low-density a-InGaZnO₄ (ρ = 5.53 g/cm³), O atom (bonded to 1 Ga and 2 Zn; 3.07 Å from the defect) at an O vacancy (charge 0; the missing O was bonded to 2 In and 1 Ga; nearest metals Ga at 1.8 Å, In at 1.8 Å, In at 2.7 Å, Ga at 2.9 Å and Zn at 3.3 Å) by r2SCAN meta-GGA (remark: such values missed their lab check; a learned potential made the glass) → ¹⁷O quadrupolar coupling constant C_Q 4.72 MHz, quadrupolar asymmetry parameter ηQ 0.38